Simulation summary

DFT-PBEsol run on wurtzite LiI finished: directionally averaged hole effective mass (harmonic mean) = 0.895 m_e
DFT (LDA) run on Au finished: D(E) averaged from about 0.2 eV below to about 0.2 eV above EF = 0.279 states/eV per atom, average Fermi velocity = 13.48 10⁵ m/s
DFT-PBEsol run on CsBe2BO3F2 (R32) (remark: without LO-TO splitting) finished: highest phonon wavenumber at q = 0 (without LO–TO splitting) = 1283 cm⁻¹
DFT (LDA) run on TaNbWC3 (Imm2) finished: D(E) averaged from about 0.2 eV below to about 0.2 eV above EF = 0.399 states/eV per atom